CeSe2Br2 in C2/m, no. 12
functional: r²SCAN+rVV10
Br-site Vzz: -8.19 ×10²¹ V/m²
asymmetry parameter of the electric field gradient at Br: 0.80
size of the Br NMR quadrupolar coupling CQ: 61.1 MHz
position of the highest-frequency peak in the bromine NQR spectrum: 33.7 MHz

Ni3Nd4O8 in I4/mmm, no. 139
functional: r²SCAN+U
maximum atomic-sphere spin moment excluding 4f moments: 1.38 μ_B

Rh5PtSe8 in F-43m, no. 216
functional: DFT (r2SCAN)
mean atoms-in-molecules (AIM) charge on Pt: -0.07 e
mean atoms-in-molecules (AIM) charge on Rh: 0.27 e
mean atoms-in-molecules (AIM) charge on Se: -0.16 e

RhTiAs in P-62m, no. 189
functional: DFT (r2SCAN)
unscreened free-electron (Drude) plasma energy: 1.66 eV
lowest bare plasma energy over all polarisations: 1.55 eV
lowest-energy plasmon: 21.07 eV
solar absorptance αs (opaque): 45 %
luminous transmittance T_lum for a 10 nm thin film: 22 %
hyperbolic bandwidth: 0.00 eV

Zn2TaHf3 in P4/mmm, no. 123
functional: DFT (r2SCAN)
NN Hf–Zn separation: 2.86 angstrom
NN Hf–Ta separation: 2.96 angstrom

ZrRuAl5 in P4/mmm
functional: DFT (r2SCAN)
remark: metallic, and in good metals electrons carry most of the heat
B/G ratio: 1.55
vl: 7.01 km s⁻¹
transverse elastic wave velocity vt: 4.13 km s⁻¹
Debye sound velocity vD: 4.57 km s⁻¹
TD: 531 K
minimum lattice contribution to the thermal conductivity: 1.3 W m⁻¹ K⁻¹

BaMg4Sn8 in I4/mmm
functional: DFT (r2SCAN)
unscreened free-electron (Drude) plasma energy: 5.25 eV
lowest bare plasma energy over all polarisations: 5.19 eV
lowest-energy plasmon: 12.33 eV
plasmonic FOM (−Re ε/Im ε) at 633 nm: 0.78
solar absorptance αs (opaque): 23 %
luminous transmittance T_lum for a 10 nm thin film: 15 %

In5AgCa2 in I4/mmm, no. 139
functional: DFT (r2SCAN)
volume: 24.7 A^3/atom

V2TiB2 in P4/mbm, no. 127
functional: DFT (r2SCAN)
unscreened free-electron (Drude) plasma energy: 4.59 eV
lowest bare plasma energy over all polarisations: 4.13 eV
lowest-energy plasmon: 12.35 eV
solar absorptance αs (opaque): 44 %
luminous transmittance T_lum for a 10 nm thin film: 20 %
hyperbolic bandwidth: 0.00 eV

Pt2Ge in I4/mmm, no. 139
functional: DFT (r2SCAN)
ρλ figure of merit along the worst transport axis: 16.5 ×10⁻¹⁶ Ω m²

Al4Ca3Si2 in C2/m, no. 12
functional: DFT (r2SCAN)
elastic constant C46: -8.1 GPa

Ag6ScY in C2/m, no. 12
functional: DFT (r2SCAN)
shear modulus G: 28.7 GPa
modulus of elasticity in tension: 78.0 GPa
Poisson's ratio: 0.36
crystal density: 8.48 g/cc
bulk modulus under hydrostatic loading: 90.8 GPa
AU: 1.4

Pd8SnSi2 in C2/m
functional: DFT (r2SCAN)
theoretical bandgap: 0.00 eV

HgMgBaCl6 in P312, no. 149
functional: r²SCAN+SOC
spin splitting of the valence band: 11 meV
CB spin splitting: 0.00 meV

RuCaGe in P4/nmm, no. 129
functional: DFT (r2SCAN)
volume: 20.6 A^3/atom

Ni2BaAs4 in Fddd, no. 70
functional: DFT (r2SCAN)
4p orbital population per As atom (occupied states): 3.7
As 4p-band center vs. EF (occupied states): -3.83 eV